Calculated properties

Compound, Space group, System, Functional, Calculated band-gap energy [eV]
ScNiP, Pnma, -, HSE, 0.0
Zr4SnSe10, C2/m, -, HSE12s, 0.9
Al₃CoRu₂, P4/mmm, "(101) facet, film thickness 13.9 Å", HSE, 0.0
HfZrCTe, P-3m1, "(11-20) surface, 5.2 Å film", HSE, 0.0